At the RPBE//rev-vdW-DF2 level, CH3CH(CH3)CH3(ads) → CH3CH(CH2)CH3(ads) + H(ads) on Al/Cu-terminated θ-CuAl2(101) (remark: the reactant is unbound in this method, so this means little) shows a barrier height from the adsorbed reactant to the transition state of 1.79 eV.